Calculated properties

Formula	Case	Theory	Remark	Reacting C···H separation at the transition state [Å]	Reacting H···W separation at the transition state [Å]	Reacting C···W separation at the transition state [Å]
bare W(110)	reaction Hf(NEtMe)4 → C12H31HfN4* + H* (by C-H scission; Hf(NEtMe)4 = tetrakis(ethylmethylamido)hafnium) at a full inhibitor layer of butanal (bound by butanal → C4H7O* + ½ H2; 4.0 per nm²), 1.48 nm² cell	r²SCAN+rVV10	an unconfirmed saddle	1.60	1.79	2.40